crystal, symmetry, case, method, atomic volume [Å³/atom]
Y3PbC, Pm-3m, -, PBEsol, 22.9
ordered In0.75Sc0.25N, R3m, -, RPBE, 16.3
InSbO2Te2, Cmmm, -, MACE-MPA-0 (machine-learned potential), 23.5
Mn3S4, Fd-3m, +2.4% biaxial strain in the (111) plane, PBE, 18.3